Computed values

formula	symmetry	functional	occupation n_4p per Se atom	occupied Se 4p band center relative to the Fermi level [eV]
C3NSe3Y8	R-3m	r²SCAN	4.6	-4.26